Simulation summary

Within r2SCAN with an RPA correction, the I2 stacking fault on (0001) in BN (P63mc) is found to have a planar fault energy of -237 mJ/m².
Within DFT-r2SCAN, the antiphase boundary on (110) in InSb (F-43m) (after sliding sideways from the ideal structure, under 3% compressive strain along the plane's normal, counting the work against that constant stress) (remark: not checked against measurements) is found to have a planar fault energy of 232 mJ/m².
Within DFT-r2SCAN, the intrinsic stacking fault on (111) in BeSe (F-43m) is found to have a planar fault energy of 38.7 mJ/m² and an unrelaxed fault energy of 40.7 mJ/m².
The (111) CTB centred on a cation layer in tantalum(IV) carbide (No. 225) was studied in PBEsol on r2SCAN geometries (remark: not checked against measurements), where its planar fault energy equals 202 mJ/m².
The (111) coherent twin boundary in iridium (No. 225) (in-plane biaxial strain of +2% (positive = tensile)) was studied in DFT-r2SCAN (remark: not checked against measurements), where its planar fault energy equals 176 mJ/m².
Within DFT-r2SCAN, the extrinsic SF on (0001) in zinc metal (No. 194) (remark: not checked against measurements) is found to have a planar fault energy of 196 mJ/m² and an unrelaxed fault energy of 204 mJ/m².
Within HSE06 on r2SCAN geometries, the double-layer Shockley stacking fault (6,2) on the (0001) basal plane of carborundum (No. 186) (n-type 4H, Zhdanov symbol counted toward the Si-face, n = 10×10²⁰ cm⁻³ free carriers) (remark: not checked against measurements; the cell has little or no gap) is found to have a planar fault energy of -203 mJ/m².
Within DFT-r2SCAN, the I<sub>1</sub> stacking fault on (0001) in gallium mononitride (No. 186) (hole concentration 2×10²⁰ cm⁻³) (remark: not checked against measurements) is found to have a planar fault energy of 25.0 mJ/m².
Within HSE06 on r2SCAN geometries, the (11-20) IDB* in indium monophosphide (No. 186) (remark: not checked against measurements) is found to have a planar fault energy of 196 mJ/m².
The I<sub>1</sub> stacking fault on (0001) in aluminium nitride (No. 186) (10×10²⁰ e⁻/cm³ in the conduction band) was studied in PBEsol on r2SCAN geometries (remark: not checked against measurements), where its planar fault energy equals -12.2 mJ/m².
the (111) intrinsic stacking fault in a random fcc Ir<sub>0.833</sub>Ru<sub>0.167</sub> alloy (no segregation) was studied in PBEsol on r2SCAN geometries (remark: the same calculation in r2SCAN missed its lab check), where its fault energy γ equals 300 mJ/m².
The I2-type BSF on (0001) in zinc monoxide (No. 186) (2×10²⁰ e⁻/cm³ in the conduction band) was studied in DFT-r2SCAN (remark: not checked against measurements), where its planar fault energy equals 65.8 mJ/m².
Within HSE06 on r2SCAN geometries, the (111)-plane intrinsic stacking fault in a random Ga<sub>0.25</sub>In<sub>0.75</sub>As solid solution with the zinc blende structure (no segregation) (remark: the same calculation in r2SCAN missed its lab check) is found to have a fault energy γ of 28.0 mJ/m².
Within LDA on r2SCAN geometries, the I3 (T2) stacking fault on (0001) in GaP (P63mc) (remark: not checked against measurements) is found to have a planar fault energy of -53.7 mJ/m².
Within r2SCAN with an RPA correction, the intrinsic stacking fault on (111) in Si (Fd-3m) is found to have a planar fault energy of 63.2 mJ/m².
The four-layer cubic inclusion on (0001) in beryllium (No. 194) (upper and lower faces combined) was studied in LDA on r2SCAN geometries (remark: not checked against measurements), where its planar fault energy equals 1065 mJ/m².